formula & system & method & remark & smallest-magnitude principal value of the ²⁹Si hyperfine tensor [MHz] & median-magnitude eigenvalue of A(²⁹Si) [MHz] & silicon-29 hyperfine interaction along the principal axis of strongest coupling [MHz] \\
\hline
low quartz (SiO2) & defect pair of a F substitutional on O and the H interstitial (F_O–H_i), charge -1, spin 1/2, about C1 symmetry, nucleus: Si with 3 O at 1.64 to 1.66 Å, 1 H at 1.82 Å and 1 Si at 2.58 Å, with the most spin & HSE06 & this charge is never the stable one; the isotropic part lacks core polarization & -737 & -745 & -854 \\